Computed values

O [I4/mmm], at 6 GPa by optB88-vdW => volume 9 Å³/atom
BaYMn4P4 [P4/mmm], at 6 GPa by DFT (LDA) (remark: doubtful) => volume 15 Å³/atom
triclinic C₈H₁₂N₄ [P-1, triclinic], external pressure of 2 GPa by HSE06+D3(BJ) => calculated band gap 4.7 eV
WTi2Si2C5 [R3m], at 7.5 GPa by DFT (PBEsol) => density of states within about 0.2 eV of the Fermi level 0.326 states/eV per atom
triclinic C₃H₆N₁₀Se₃ [P1, triclinic], external pressure of 2 GPa by rVV10 => volume 11 Å³/atom
rhombohedral Mo₂O₆TiV [R3, rhombohedral], +2% [0001] uniaxial strain by DFT (r2SCAN) => volume 11 Å³/atom
trigonal Br₆CrCs₂Li [P-3m1, trigonal], magnetic configuration: parallel by PBE0 => net moment 0.3 μB/atom
tetragonal CuIn₄La₂Pd₃ [P-4m2, tetragonal], same cell size and shape as La₂Pd₃CuAl₄ by DFT (r2SCAN) (remark: doubtful) => density of states within about 0.2 eV of the Fermi level 0.553 states/eV per atom
KAuCl4 [P21/c], +1.6% uniaxial strain along [010] by DFT (PBEsol) => energy relative to the unstrained cell 0.135 meV/atom, uniaxial stress, positive in tension 0.149 GPa
tetragonal Al₅Fe₄Ir [P4/mmm, tetragonal], (001) plane strained biaxially by +0.8% by PBEsol+DMFT => largest lasting moment of a d shell in the paramagnet 0.652 μB, largest instantaneous moment of a d shell 1.749 μB, mass enhancement of the quasiparticles 1.695
tetragonal PbSSnTe [P4/mmm, tetragonal] by DFT (PBEsol) => volume 29 Å³/atom
orthorhombic CdKMg₃P₃ [Pmm2, orthorhombic] by hybrid DFT (HSE06) => calculated band gap 1.7 eV
triclinic C₂H₅NO₂ [P1, triclinic], external pressure of 4 GPa by r2SCAN+D3(BJ) => calculated smallest direct gap 5.594 eV
tetragonal Al₂N₅Sc₃ [I-4m2, tetragonal], same cell size and shape as Sc₃Ga₂N₅ by hybrid DFT (HSE06) => calculated smallest direct gap 3.283 eV
trigonal O₆Rh₂Sr [P-31m, trigonal] by DFT (r2SCAN) => net moment 0.4 μB/atom
Co3Ag2Cu2 [I4mm] by EAM (force field) => bulk modulus 133 GPa